Computed values

r2SCAN run on Y4RhZn2Al [R-3m] finished: volume = 22.1 Å³ per atom
r2SCAN run on VNiRuGe [I-4m2] finished: volume = 12.7 Å³ per atom
r2SCAN run on Sr4Pt3Au [Pmm2] finished: volume = 27.0 Å³ per atom
r2SCAN+rVV10 run on C12H18BBrN3P [P-1] finished: volume = 10.0 Å³ per atom
r2SCAN+rVV10 run on KIn3Cl6 [P2_1/c] finished: volume = 28.9 Å³ per atom
r2SCAN+rVV10 run on TlZnGaCl4 [P2_1/m] finished: volume = 26.6 Å³ per atom
r2SCAN run on Ca2Cu7Zn [P-4m2] finished: volume = 16.4 Å³ per atom
r2SCAN+rVV10 run on Na3SbTe3 [P213] finished: volume = 30.9 Å³ per atom